Ir3Si (I4/mcm), face: (1 0 1), rich: Si
functional: r2SCAN meta-GGA
surface energy of the lowest termination of (101) at the Si-rich limit: 2.46 J/m²
work function of the lowest termination of (101) at the Si-rich limit: 5.09 eV